Computed values

| Compound | Case | Method | Remark | log10 of the molecular desorption rate constant in s⁻¹ at 150 °C | log10 of the molecular desorption rate constant in s⁻¹ at 250 °C | log10 of the molecular desorption rate constant in s⁻¹ at 350 °C |
|---|---|---|---|---|---|---|
| methylated amorphous SiO2 with 2.8 × 10¹⁴ Si-CH3/cm² and 1.4 × 10¹⁴ OH/cm² (SiOCH model) | Si3H8 adsorbed, 1.45 nm² of surface per supercell | transition-state theory on ωB97M-V//r2SCAN+rVV10 | not checked against measurements; one patch of a glass that a learned potential made; the slab may have a lower form | 11.3 | 12.3 | 13.0 |